DFT results

BeZnS₂ in No. 122, at T = 300 K | DFT (r2SCAN) | cubic forces at classical thermal displacements percent of harmonic: 17 | four phonon percent of heat carrying phonons scattering: 7 | tunnelling percent of conductivity: 1
infinite-layer SrCuO2 in P4/mmm, at 600 K | DFT (r2SCAN) | cubic forces at classical thermal displacements percent of harmonic: 29 | four phonon percent of heat carrying phonons scattering: 13 | tunnelling percent of conductivity: 6
ZnFeC₂O₆ in No. 2, at T = 600 K | r²SCAN+U | cubic forces at classical thermal displacements percent of harmonic: 17 | four phonon percent of heat carrying phonons scattering: 17 | tunnelling percent of conductivity: 19
Cr4GeS8 in F-43m, at 300 K | DFT (r2SCAN) | cubic forces at classical thermal displacements percent of harmonic: 16 | four phonon percent of heat carrying phonons scattering: 3 | tunnelling percent of conductivity: 1
SnCa₇N₆ in No. 72, at T = 600 K | DFT (r2SCAN) | cubic forces at classical thermal displacements percent of harmonic: 24 | four phonon percent of heat carrying phonons scattering: 23 | tunnelling percent of conductivity: 46
alpha-Sr₂CuB₂O₆, at T = 600 K | DFT (r2SCAN) | cubic forces at classical thermal displacements percent of harmonic: 21 | four phonon percent of heat carrying phonons scattering: 18 | tunnelling percent of conductivity: 23
LaPdSbO6 in P312, at 600 K | DFT (r2SCAN) | cubic forces at classical thermal displacements percent of harmonic: 20 | four phonon percent of heat carrying phonons scattering: 8 | tunnelling percent of conductivity: 7
KBr in Pm-3m, at 300 K | r²SCAN+rVV10 | cubic forces at classical thermal displacements percent of harmonic: 25 | four phonon percent of heat carrying phonons scattering: 26 | tunnelling percent of conductivity: 7